Simulation summary

| formula | symmetry | system | method | remark | net spin moment of the cell [μB] | largest spin moment on one atom [μB] |
|---|---|---|---|---|---|---|
| Y2C3N6 | C2/m, no. 12 | Be substituting for C (site 2 of 2), 1 of 9 replaced | DFT (PBEsol) | doubtful | 2 | 0.863 |
| TiSn2Pt2Se10 | P3m1, no. 156 | Sb substituting for Pt (site 1 of 2), 1 of 6 replaced | r2SCAN meta-GGA | doubtful | 0.441 | 0.043 |